First-principles data

NaNdP4O12 (space group P21/c)
functional: r2SCAN shifted to the HSE06 gap
remark: 4f levels left out
direct absorption onset at α = 1 μm⁻¹: 8.04 eV
calculated blueshift of the absorption onset from the bandgap: 0.36 eV
direct absorption onset at α = 10 μm⁻¹: 8.31 eV
linear absorption coefficient (direct transitions, 589 nm): 0.00 per μm
limiting efficiency of a 0.5-micrometre-thick solar cell based on the direct absorption spectrum: 0.0 %

C4H9NO4S (space group Pc)
functional: r2SCAN+rVV10 shifted to the HSE06 gap
direct absorption onset at α = 1 μm⁻¹: 5.90 eV
calculated blueshift of the absorption onset from the bandgap: 0.45 eV
direct absorption onset at α = 10 μm⁻¹: 7.22 eV
linear absorption coefficient (direct transitions, 589 nm): 0.00 per μm
limiting efficiency of a 0.5-micrometre-thick solar cell based on the direct absorption spectrum: 0.0 %

BiF3 (space group Cmcm)
functional: r2SCAN shifted to the HSE06 gap
direct absorption onset at α = 1 μm⁻¹: 6.47 eV
calculated blueshift of the absorption onset from the bandgap: 0.07 eV
direct absorption onset at α = 10 μm⁻¹: 6.83 eV
linear absorption coefficient (direct transitions, 589 nm): 0.00 per μm
limiting efficiency of a 0.5-micrometre-thick solar cell based on the direct absorption spectrum: 0.0 %

C16H10CdN6S2 (space group P-1)
functional: r2SCAN+rVV10 shifted to the HSE06 gap
direct absorption onset at α = 1 μm⁻¹: 3.36 eV
calculated blueshift of the absorption onset from the bandgap: 0.12 eV
direct absorption onset at α = 10 μm⁻¹: 3.55 eV
linear absorption coefficient (direct transitions, 589 nm): 0.00 per μm
limiting efficiency of a 0.5-micrometre-thick solar cell based on the direct absorption spectrum: 1.8 %

SrTlRbCl6 (space group P-31c)
functional: r2SCAN+rVV10 shifted to the HSE06 gap
direct absorption onset at α = 1 μm⁻¹: 3.96 eV
calculated blueshift of the absorption onset from the bandgap: 0.05 eV
direct absorption onset at α = 10 μm⁻¹: 4.22 eV
linear absorption coefficient (direct transitions, 589 nm): 0.00 per μm
limiting efficiency of a 0.5-micrometre-thick solar cell based on the direct absorption spectrum: 0.0 %

NaGdN4H8 (space group C2/c)
functional: r2SCAN shifted to the HSE06 gap
direct absorption onset at α = 1 μm⁻¹: 4.47 eV
calculated blueshift of the absorption onset from the bandgap: 0.18 eV
direct absorption onset at α = 10 μm⁻¹: 5.24 eV
linear absorption coefficient (direct transitions, 589 nm): 0.00 per μm
limiting efficiency of a 0.5-micrometre-thick solar cell based on the direct absorption spectrum: 0.0 %

Sr3SeS2 (space group P-3m1)
functional: r2SCAN+rVV10 shifted to the HSE06 gap
direct absorption onset at α = 1 μm⁻¹: 3.74 eV
calculated blueshift of the absorption onset from the bandgap: 0.55 eV
direct absorption onset at α = 10 μm⁻¹: 3.96 eV
linear absorption coefficient (direct transitions, 589 nm): 0.00 per μm
limiting efficiency of a 0.5-micrometre-thick solar cell based on the direct absorption spectrum: 0.3 %

C14H13NOS (space group P2_1)
functional: r2SCAN+rVV10 shifted to the HSE06 gap
direct absorption onset at α = 1 μm⁻¹: 3.99 eV
calculated blueshift of the absorption onset from the bandgap: 0.01 eV
direct absorption onset at α = 10 μm⁻¹: 4.01 eV
linear absorption coefficient (direct transitions, 589 nm): 0.00 per μm
limiting efficiency of a 0.5-micrometre-thick solar cell based on the direct absorption spectrum: 0.0 %

Ba4Sn3VO12 (space group I4/mmm)
functional: r2SCAN+U shifted to the HSE06 gap
direct absorption onset at α = 1 μm⁻¹: 4.22 eV
calculated blueshift of the absorption onset from the bandgap: 1.37 eV
direct absorption onset at α = 10 μm⁻¹: 4.38 eV
linear absorption coefficient (direct transitions, 589 nm): 0.00 per μm
limiting efficiency of a 0.5-micrometre-thick solar cell based on the direct absorption spectrum: 0.0 %

trigonal silver fulminate (AgCNO)
functional: r2SCAN shifted to the HSE06 gap
direct absorption onset at α = 1 μm⁻¹: 4.30 eV
calculated blueshift of the absorption onset from the bandgap: 0.01 eV
direct absorption onset at α = 10 μm⁻¹: 4.62 eV
linear absorption coefficient (direct transitions, 589 nm): 0.00 per μm
limiting efficiency of a 0.5-micrometre-thick solar cell based on the direct absorption spectrum: 0.0 %

SnAg2CaF8 (space group P2/m)
functional: r2SCAN shifted to the HSE06 gap
direct absorption onset at α = 1 μm⁻¹: 3.99 eV
calculated blueshift of the absorption onset from the bandgap: 0.76 eV
direct absorption onset at α = 10 μm⁻¹: 7.03 eV
linear absorption coefficient (direct transitions, 589 nm): 0.00 per μm
limiting efficiency of a 0.5-micrometre-thick solar cell based on the direct absorption spectrum: 0.5 %

Rb3VBr6 (space group P21/c)
functional: r2SCAN+U+rVV10 shifted to the HSE06 gap
direct absorption onset at α = 1 μm⁻¹: 2.96 eV
calculated blueshift of the absorption onset from the bandgap: 0.07 eV
direct absorption onset at α = 10 μm⁻¹: 3.62 eV
linear absorption coefficient (direct transitions, 589 nm): 0.00 per μm
limiting efficiency of a 0.5-micrometre-thick solar cell based on the direct absorption spectrum: 3.4 %

HgLiPS4 (space group I-4)
functional: r2SCAN shifted to the HSE06 gap
direct absorption onset at α = 1 μm⁻¹: 3.58 eV
calculated blueshift of the absorption onset from the bandgap: 0.23 eV
direct absorption onset at α = 10 μm⁻¹: 3.89 eV
linear absorption coefficient (direct transitions, 589 nm): 0.00 per μm
limiting efficiency of a 0.5-micrometre-thick solar cell based on the direct absorption spectrum: 0.9 %

PtNaRbF6 (space group P312)
functional: r2SCAN shifted to the HSE06 gap + SOC
direct absorption onset at α = 1 μm⁻¹: 5.53 eV
calculated blueshift of the absorption onset from the bandgap: 0.72 eV
direct absorption onset at α = 10 μm⁻¹: 7.73 eV
linear absorption coefficient (direct transitions, 589 nm): 0.00 per μm
limiting efficiency of a 0.5-micrometre-thick solar cell based on the direct absorption spectrum: 0.0 %

KGdP2O7 (space group C2)
functional: r2SCAN shifted to the HSE06 gap
direct absorption onset at α = 1 μm⁻¹: 7.45 eV
calculated blueshift of the absorption onset from the bandgap: 0.22 eV
direct absorption onset at α = 10 μm⁻¹: 8.94 eV
linear absorption coefficient (direct transitions, 589 nm): 0.00 per μm
limiting efficiency of a 0.5-micrometre-thick solar cell based on the direct absorption spectrum: 0.0 %

ScHBrCl (space group P63mc)
functional: r2SCAN+rVV10 shifted to the HSE06 gap
direct absorption onset at α = 1 μm⁻¹: 3.95 eV
calculated blueshift of the absorption onset from the bandgap: 0.10 eV
direct absorption onset at α = 10 μm⁻¹: 4.03 eV
linear absorption coefficient (direct transitions, 589 nm): 0.00 per μm
limiting efficiency of a 0.5-micrometre-thick solar cell based on the direct absorption spectrum: 0.0 %